Relaxed structures from a DFT study of the ligand transfer F* + B(CH3)3 → CH3* + BF(CH3)2, which hands CH3 to a top Ga atom (originally bonded to 5 F) on GaF3(01-12) at its fivefold site

They can include metastable forms and reference structures, such as a clean host or a free molecule. Learned potentials proposed many of the starting structures, and made any amorphous part.

A slab (BC3F144Ga48H9), relaxed in r2SCAN+rVV10 with the first 56 atoms held:
205
Lattice="14.2072 0 0 0.9766 14.1736 0 0 0 27.5" pbc="T T F"
F 6.819 0.623 6
F 13.922 0.623 6
F 3.511 4.167 6.001
F 10.614 4.166 6
F 7.306 7.71 6
F 14.411 7.71 6
F 3.999 11.253 6
F 11.103 11.253 6
F 2.131 0.551 7.268
F 9.235 0.551 7.268
F 4.355 1.89 7.332
F 11.459 1.89 7.331
F 5.927 4.095 7.269
F 13.031 4.095 7.268
F 1.047 5.433 7.332
F 8.151 5.433 7.331
F 2.62 7.638 7.269
F 9.723 7.638 7.268
F 4.843 8.977 7.332
F 11.947 8.977 7.331
F 6.415 11.182 7.269
F 13.519 11.181 7.269
F 1.536 12.52 7.332
F 8.639 12.52 7.331
Ga 0.254 0.226 7.605
Ga 7.357 0.226 7.605
Ga 4.05 3.77 7.606
Ga 11.153 3.77 7.605
Ga 0.742 7.313 7.606
Ga 7.846 7.313 7.605
Ga 4.538 10.857 7.605
Ga 11.642 10.857 7.605
Ga 3.792 0.278 8.02
Ga 10.896 0.278 8.02
Ga 0.484 3.821 8.02
Ga 7.588 3.821 8.02
Ga 4.28 7.365 8.02
Ga 11.384 7.365 8.02
Ga 0.973 10.908 8.02
Ga 8.076 10.908 8.02
F 7.137 2.047 8.249
F 14.241 2.047 8.249
F 2.252 3.317 8.225
F 9.355 3.317 8.225
F 3.829 5.591 8.25
F 10.933 5.591 8.249
F 6.048 6.86 8.226
F 13.151 6.86 8.225
F 7.626 9.134 8.249
F 14.729 9.134 8.25
F 2.74 10.403 8.225
F 9.844 10.403 8.225
F 4.318 12.678 8.249
F 11.421 12.678 8.249
F 6.536 13.947 8.225
F 13.639 13.947 8.225
F 4.585 3.44 9.458
F 11.673 3.45 9.473
F 1.203 7.028 9.546
F 8.376 6.993 9.46
F 5.069 10.531 9.458
F 12.159 10.539 9.467
F 1.722 14.084 9.491
F 8.862 14.084 9.464
F 3.421 0.883 9.707
F 10.533 0.895 9.708
F 7.224 4.426 9.712
F 14.263 4.453 9.676
F 3.917 7.963 9.71
F 11.046 7.977 9.713
F 7.702 11.52 9.706
F 14.784 11.494 9.705
F 5.772 0.898 10.845
F 0.992 2.213 10.821
F 2.468 4.41 10.801
F 6.263 7.979 10.834
F 2.946 11.505 10.827
F 12.882 0.902 10.928
F 8.12 2.258 10.874
F 9.575 4.446 10.892
F 4.836 5.769 10.873
F 11.916 5.79 10.875
F 1.49 9.296 10.942
F 8.605 9.345 10.865
F 10.048 11.537 10.857
F 5.308 12.872 10.864
F 12.394 12.886 10.864
F 13.387 7.976 11.009
Ga 7.571 0.48 11.211
Ga 4.272 4.009 11.208
Ga 11.379 4.019 11.227
Ga 8.059 7.567 11.207
Ga 4.748 11.096 11.204
Ga 11.851 11.108 11.217
Ga 0.473 0.45 11.285
Ga 0.716 3.994 11.363
Ga 0.976 7.534 11.406
Ga 1.199 11.083 11.447
Ga 4.034 0.471 11.471
Ga 11.124 0.484 11.473
Ga 7.823 4.029 11.484
Ga 4.529 7.555 11.476
Ga 11.614 7.572 11.489
Ga 8.307 11.116 11.476
F 2.239 0.03 11.816
F 9.315 0.069 11.825
F 3.735 2.303 11.827
F 10.83 2.316 11.841
F 6.014 3.599 11.838
F 13.133 3.594 11.838
F 7.526 5.855 11.838
F 2.757 7.062 11.815
F 9.8 7.143 11.805
F 4.231 9.386 11.83
F 11.3 9.409 11.836
F 6.499 10.695 11.825
F 13.591 10.699 11.841
F 0.899 12.905 11.828
F 8.013 12.947 11.836
F 0.44 5.766 11.88
F 7.202 1.127 12.979
F 3.847 4.625 12.992
F 11.084 4.659 13.019
F 7.69 8.211 12.971
F 4.371 11.751 12.966
F 11.482 11.774 12.982
F 0.2 1.035 13.097
F 1.296 3.471 13.072
F 11.634 0.139 13.231
F 4.59 0.155 13.226
F 8.374 3.696 13.239
F 5.116 7.198 13.208
F 12.087 7.216 13.237
F 0.768 8.011 13.231
F 1.763 10.712 13.172
F 8.846 10.786 13.234
F 2.038 12.99 14.305
F 2.511 1.068 14.407
F 11.96 2.48 14.434
F 6.275 4.6 14.414
F 1.469 5.763 14.445
F 3.05 8.137 14.375
F 10.041 8.155 14.411
F 5.38 9.569 14.422
F 6.763 11.709 14.432
F 9.569 1.062 14.465
F 4.838 2.486 14.486
F 8.658 6.001 14.489
F 12.415 9.586 14.475
F 13.861 11.742 14.506
F 9.138 13.099 14.477
Ga 4.967 11.346 14.646
Ga 7.765 0.718 14.669
Ga 11.551 4.249 14.734
Ga 4.479 4.277 14.673
Ga 8.254 7.807 14.664
Ga 12.046 11.371 14.671
Ga 1.047 4.057 14.79
Ga 0.763 0.595 14.86
F 13.428 4.513 14.905
Ga 4.762 7.813 15.05
Ga 1.481 11.313 14.962
Ga 4.271 0.698 15.087
Ga 11.373 0.709 15.065
Ga 8.061 4.245 15.09
Ga 11.834 7.808 15.083
Ga 8.55 11.33 15.091
Ga 1.29 7.719 15.155
F 13.2 0.262 15.305
F 6.618 7.338 15.342
F 13.59 7.322 15.304
F 6.124 0.264 15.366
F 7.592 2.393 15.423
F 2.803 3.808 15.439
F 9.903 3.773 15.397
F 4.317 5.927 15.441
F 11.352 5.917 15.443
F 8.089 9.483 15.426
F 0.92 9.642 15.431
F 3.316 10.898 15.363
F 10.402 10.92 15.38
F 4.785 13.022 15.405
F 0.57 2.429 15.488
F 11.879 13.038 15.451
F 1.279 0.06 16.593
F 3.964 1.28 16.7
F 11.078 1.309 16.677
F 7.672 4.786 16.698
F 11.389 8.348 16.683
F 4.551 8.409 16.678
F 8.177 11.898 16.695
F 1.198 12.074 16.651
H 2.394 6.388 17.042
C 1.73 7.249 16.99
H 0.802 7.035 17.521
H 2.239 8.086 17.464
H 3.798 12.169 17.603
B 1.798 13.174 17.649
H 13.997 14.16 17.844
C 3.085 12.584 18.315
C 14.795 13.743 18.461
H 3.606 13.365 18.874
H 2.825 11.795 19.025
H 14.162 0.36 19.133
H 14.357 12.966 19.091

A slab (BC3F144Ga48H9), relaxed in r2SCAN+rVV10 with the first 56 atoms held:
205
Lattice="14.2072 0 0 0.9766 14.1736 0 0 0 27.5" pbc="T T F"
F 6.819 0.623 6
F 13.922 0.623 6
F 3.511 4.167 6.001
F 10.614 4.166 6
F 7.306 7.71 6
F 14.411 7.71 6
F 3.999 11.253 6
F 11.103 11.253 6
F 2.131 0.551 7.268
F 9.235 0.551 7.268
F 4.355 1.89 7.332
F 11.459 1.89 7.331
F 5.927 4.095 7.269
F 13.031 4.095 7.268
F 1.047 5.433 7.332
F 8.151 5.433 7.331
F 2.62 7.638 7.269
F 9.723 7.638 7.268
F 4.843 8.977 7.332
F 11.947 8.977 7.331
F 6.415 11.182 7.269
F 13.519 11.181 7.269
F 1.536 12.52 7.332
F 8.639 12.52 7.331
Ga 0.254 0.226 7.605
Ga 7.357 0.226 7.605
Ga 4.05 3.77 7.606
Ga 11.153 3.77 7.605
Ga 0.742 7.313 7.606
Ga 7.846 7.313 7.605
Ga 4.538 10.857 7.605
Ga 11.642 10.857 7.605
Ga 3.792 0.278 8.02
Ga 10.896 0.278 8.02
Ga 0.484 3.821 8.02
Ga 7.588 3.821 8.02
Ga 4.28 7.365 8.02
Ga 11.384 7.365 8.02
Ga 0.973 10.908 8.02
Ga 8.076 10.908 8.02
F 7.137 2.047 8.249
F 14.241 2.047 8.249
F 2.252 3.317 8.225
F 9.355 3.317 8.225
F 3.829 5.591 8.25
F 10.933 5.591 8.249
F 6.048 6.86 8.226
F 13.151 6.86 8.225
F 7.626 9.134 8.249
F 14.729 9.134 8.25
F 2.74 10.403 8.225
F 9.844 10.403 8.225
F 4.318 12.678 8.249
F 11.421 12.678 8.249
F 6.536 13.947 8.225
F 13.639 13.947 8.225
F 4.579 3.438 9.46
F 11.678 3.438 9.464
F 1.215 7.036 9.544
F 8.351 7.019 9.493
F 5.06 10.541 9.465
F 12.163 10.542 9.467
F 1.749 14.059 9.456
F 8.856 14.08 9.464
F 3.408 0.881 9.707
F 10.515 0.885 9.707
F 7.222 4.416 9.712
F 14.263 4.463 9.671
F 3.936 7.963 9.715
F 11.042 7.996 9.701
F 7.699 11.511 9.707
F 14.801 11.485 9.717
F 0.991 2.224 10.784
F 2.467 4.411 10.809
F 11.935 5.78 10.843
F 2.94 11.519 10.846
F 10.049 11.53 10.849
F 5.76 0.896 10.853
F 12.865 0.895 10.856
F 8.119 2.246 10.863
F 9.58 4.43 10.884
F 4.835 5.767 10.877
F 6.277 7.988 10.901
F 8.609 9.335 10.913
F 5.285 12.882 10.873
F 12.392 12.884 10.875
F 13.399 7.982 10.968
F 1.499 9.309 10.99
Ga 0.458 0.457 11.2
Ga 7.565 0.476 11.211
Ga 4.276 4.011 11.209
Ga 11.383 4.017 11.211
Ga 4.74 11.095 11.218
Ga 11.846 11.102 11.219
Ga 8.071 7.557 11.29
Ga 0.716 4.001 11.358
Ga 0.978 7.539 11.406
Ga 4.02 0.476 11.473
Ga 11.12 0.48 11.473
Ga 7.824 4.016 11.482
Ga 4.533 7.557 11.488
Ga 11.629 7.566 11.451
Ga 1.199 11.098 11.487
Ga 8.303 11.112 11.475
F 2.204 0.076 11.831
F 9.315 0.071 11.837
F 3.723 2.306 11.827
F 10.843 2.31 11.839
F 6.011 3.582 11.833
F 13.137 3.586 11.825
F 7.521 5.827 11.84
F 2.755 7.061 11.812
F 9.84 7.101 11.787
F 4.218 9.389 11.838
F 11.322 9.396 11.845
F 6.493 10.702 11.828
F 13.588 10.705 11.844
F 0.896 12.941 11.823
F 8.005 12.949 11.825
F 0.434 5.767 11.873
F 0.091 1.115 12.981
F 7.19 1.126 12.977
F 3.834 4.61 12.998
F 11.108 4.656 13.005
F 4.368 11.764 12.974
F 11.464 11.763 12.985
F 1.261 3.461 13.085
F 7.792 8.131 13.077
F 11.666 0.144 13.236
F 4.549 0.168 13.242
F 8.384 3.643 13.224
F 5.104 7.182 13.213
F 12.178 7.199 13.18
F 0.743 7.991 13.235
F 1.752 10.819 13.227
F 8.858 10.833 13.224
F 10.115 8.195 14.322
F 2.463 1.079 14.447
F 11.995 2.471 14.389
F 6.272 4.573 14.39
F 1.423 5.766 14.428
F 8.665 5.947 14.386
F 3.051 8.116 14.376
F 5.373 9.574 14.422
F 6.734 11.747 14.425
F 13.827 11.758 14.432
F 2.066 13.081 14.4
F 9.586 1.07 14.466
F 4.806 2.478 14.518
F 9.136 13.126 14.461
F 12.393 9.591 14.599
Ga 0.687 0.667 14.65
Ga 7.77 0.738 14.666
Ga 11.555 4.229 14.719
Ga 4.481 4.279 14.677
Ga 4.943 11.344 14.66
Ga 12.042 11.406 14.679
Ga 1.043 4.065 14.806
Ga 8.341 7.756 14.861
F 13.422 4.49 14.998
Ga 11.823 7.787 14.976
Ga 4.271 0.681 15.104
Ga 11.387 0.723 15.07
Ga 8.072 4.264 15.06
Ga 4.781 7.814 15.051
Ga 1.441 11.339 15.076
Ga 8.524 11.358 15.067
Ga 1.299 7.734 15.155
F 6.6 7.321 15.33
F 6.121 0.288 15.376
F 13.261 0.304 15.374
F 7.609 2.4 15.421
F 2.782 3.816 15.447
F 9.926 3.766 15.4
F 11.342 5.935 15.361
F 13.536 7.365 15.389
F 8.067 9.548 15.354
F 0.885 9.603 15.361
F 3.31 10.893 15.374
F 10.4 10.967 15.394
F 4.767 13.026 15.429
F 0.575 2.393 15.481
F 4.315 5.912 15.452
F 11.894 13.079 15.468
F 9.043 7.375 16.583
F 1.139 12.052 16.644
F 3.867 1.251 16.701
F 11.131 1.388 16.66
F 7.669 4.767 16.677
F 11.273 8.249 16.698
F 4.513 8.388 16.679
F 8.187 11.956 16.673
H 2.507 6.461 17.017
C 1.702 7.191 16.978
H 0.8 6.781 17.434
H 2.02 8.067 17.54
B 10.048 7.813 17.664
H 9.334 9.943 17.684
H 10.816 5.713 17.798
C 10.493 6.53 18.446
C 9.563 9.123 18.365
H 8.657 8.921 18.943
H 9.656 6.152 19.039
H 11.305 6.757 19.14
H 10.315 9.48 19.073

A slab (CF143Ga48H3), relaxed in r2SCAN+rVV10 with the first 56 atoms held:
195
Lattice="14.2072 0 0 0.9766 14.1736 0 0 0 27.5" pbc="T T F"
F 6.819 0.623 6
F 13.922 0.623 6
F 3.511 4.167 6.001
F 10.614 4.166 6
F 7.306 7.71 6
F 14.411 7.71 6
F 3.999 11.253 6
F 11.103 11.253 6
F 2.131 0.551 7.268
F 9.235 0.551 7.268
F 4.355 1.89 7.332
F 11.459 1.89 7.331
F 5.927 4.095 7.269
F 13.031 4.095 7.268
F 1.047 5.433 7.332
F 8.151 5.433 7.331
F 2.62 7.638 7.269
F 9.723 7.638 7.268
F 4.843 8.977 7.332
F 11.947 8.977 7.331
F 6.415 11.182 7.269
F 13.519 11.181 7.269
F 1.536 12.52 7.332
F 8.639 12.52 7.331
Ga 0.254 0.226 7.605
Ga 7.357 0.226 7.605
Ga 4.05 3.77 7.606
Ga 11.153 3.77 7.605
Ga 0.742 7.313 7.606
Ga 7.846 7.313 7.605
Ga 4.538 10.857 7.605
Ga 11.642 10.857 7.605
Ga 3.792 0.278 8.02
Ga 10.896 0.278 8.02
Ga 0.484 3.821 8.02
Ga 7.588 3.821 8.02
Ga 4.28 7.365 8.02
Ga 11.384 7.365 8.02
Ga 0.973 10.908 8.02
Ga 8.076 10.908 8.02
F 7.137 2.047 8.249
F 14.241 2.047 8.249
F 2.252 3.317 8.225
F 9.355 3.317 8.225
F 3.829 5.591 8.25
F 10.933 5.591 8.249
F 6.048 6.86 8.226
F 13.151 6.86 8.225
F 7.626 9.134 8.249
F 14.729 9.134 8.25
F 2.74 10.403 8.225
F 9.844 10.403 8.225
F 4.318 12.678 8.249
F 11.421 12.678 8.249
F 6.536 13.947 8.225
F 13.639 13.947 8.225
F 4.583 3.438 9.46
F 11.673 3.447 9.472
F 1.206 7.035 9.546
F 8.374 6.991 9.459
F 5.062 10.539 9.464
F 12.159 10.544 9.469
F 1.751 14.06 9.456
F 8.857 14.083 9.467
F 3.415 0.88 9.709
F 10.518 0.886 9.708
F 7.226 4.421 9.714
F 14.264 4.46 9.673
F 3.922 7.961 9.711
F 11.046 7.975 9.713
F 7.703 11.518 9.707
F 14.806 11.486 9.717
F 0.995 2.222 10.783
F 2.471 4.408 10.807
F 6.265 7.975 10.838
F 5.767 0.893 10.859
F 12.869 0.896 10.858
F 8.119 2.25 10.879
F 9.579 4.437 10.897
F 4.84 5.764 10.874
F 11.919 5.785 10.874
F 8.607 9.341 10.866
F 2.946 11.516 10.85
F 10.047 11.536 10.857
F 5.292 12.879 10.874
F 12.396 12.886 10.871
F 13.388 7.975 11
F 1.5 9.307 10.977
Ga 0.462 0.456 11.202
Ga 7.571 0.474 11.217
Ga 4.276 4.009 11.21
Ga 11.383 4.017 11.227
Ga 8.061 7.562 11.21
Ga 4.745 11.093 11.217
Ga 11.849 11.106 11.223
Ga 0.718 3.998 11.36
Ga 0.978 7.538 11.408
Ga 4.025 0.472 11.475
Ga 11.126 0.48 11.475
Ga 7.824 4.024 11.487
Ga 4.53 7.552 11.48
Ga 11.618 7.57 11.488
Ga 1.202 11.093 11.488
Ga 8.308 11.11 11.478
F 2.21 0.073 11.829
F 9.319 0.069 11.837
F 3.732 2.303 11.829
F 10.842 2.309 11.842
F 6.015 3.59 11.838
F 13.139 3.583 11.829
F 7.529 5.848 11.84
F 2.759 7.052 11.807
F 9.803 7.134 11.8
F 4.231 9.382 11.836
F 11.3 9.405 11.835
F 6.5 10.694 11.822
F 13.59 10.703 11.842
F 0.9 12.938 11.82
F 8.013 12.943 11.838
F 0.438 5.763 11.877
F 0.1 1.113 12.983
F 7.2 1.117 12.986
F 3.846 4.609 13
F 11.103 4.644 13.026
F 7.697 8.201 12.974
F 4.392 11.753 12.978
F 11.47 11.774 12.982
F 1.28 3.456 13.079
F 4.557 0.163 13.242
F 11.673 0.151 13.237
F 8.379 3.685 13.24
F 5.12 7.182 13.206
F 12.09 7.208 13.232
F 0.767 8 13.221
F 1.763 10.811 13.223
F 8.839 10.779 13.237
F 11.981 2.469 14.429
F 6.276 4.577 14.404
F 1.473 5.758 14.429
F 3.055 8.115 14.37
F 10.046 8.139 14.407
F 5.391 9.55 14.413
F 13.847 11.761 14.437
F 2.078 13.076 14.378
F 9.582 1.047 14.471
F 2.473 1.069 14.452
F 4.821 2.471 14.517
F 8.662 5.986 14.499
F 12.409 9.578 14.469
F 6.757 11.693 14.461
F 9.134 13.091 14.472
Ga 0.693 0.657 14.654
Ga 7.774 0.706 14.674
Ga 11.555 4.235 14.747
Ga 4.482 4.269 14.681
Ga 8.261 7.796 14.669
Ga 4.957 11.324 14.667
Ga 12.062 11.371 14.668
Ga 1.054 4.063 14.799
F 13.44 4.483 14.957
Ga 4.764 7.805 15.048
Ga 4.278 0.672 15.107
Ga 11.388 0.701 15.08
Ga 8.062 4.234 15.091
Ga 11.843 7.804 15.081
Ga 1.452 11.335 15.074
Ga 8.555 11.318 15.099
Ga 1.29 7.728 15.161
F 6.624 7.323 15.338
F 13.59 7.293 15.293
F 6.125 0.259 15.377
F 13.267 0.299 15.378
F 7.598 2.378 15.423
F 9.905 3.755 15.397
F 4.325 5.912 15.449
F 11.357 5.904 15.442
F 8.103 9.472 15.436
F 0.883 9.606 15.362
F 3.324 10.87 15.366
F 10.415 10.93 15.376
F 4.781 13.012 15.422
F 0.587 2.389 15.475
F 2.795 3.802 15.45
F 11.898 13.05 15.451
F 1.196 12.081 16.633
F 3.891 1.248 16.705
F 11.107 1.344 16.675
F 7.65 4.756 16.698
F 11.387 8.336 16.68
F 4.563 8.39 16.679
F 8.201 11.899 16.701
H 2.393 6.372 17.038
C 1.727 7.233 16.989
H 0.798 7.015 17.516
H 2.229 8.068 17.473
